Crystal, Space group, Case, Method, Remark, Result
LaGaOS2, Pbcm, V_O, HSE06, further charges may be stable, trap level E_t − E_v (2-/0) 2.81 eV; trap depth E_c − E_t (2-/0) 0.23 eV
half-Heusler YNiBi(110) surface, -, "YNiBi-terminated, with YNiBi beneath, from the bulk band edges", HSE06, -, conduction band minimum below the vacuum level 3.26 eV
Cd2GeP4, Pnma, "V_P (q = 0), 4c position, (x, y, z) = (0.1, 0.25, 0.96), phosphorus-rich environment", r2SCAN, -, E_form 1.87 eV
SrBi2O6(10-12) surface, P6_3/mcm, "O-terminated, with O and Bi beneath, from the bulk band edges", HSE06, -, ionization energy 8.28 eV
NaPb3, Pm-3m, "(110) surface, ending in half a plane of Pb over NaPb", r2SCAN, -, E_vac − E_F 3.72 eV
Eu2TeBr2, R-3m, -, r2SCAN+rVV10, -, hull distance 47 meV/atom; E_coh 4.19 eV per atom; density 5.59 g/cm^3; formation energy with SOC -2.130 eV per atom
alpha-quartz SiO2, P3_221, Ge_Si-N_O pair, HSE06, -, net magnetic moment of the defect with charge 0 1 Bohr magnetons
C10H8CoN2S2(001) surface, C2/c, "terminated by H (out of CHS), with H, C, CS (out of CHS) and C beneath", r2SCAN+rVV10, -, surface energy 0.13 J m-2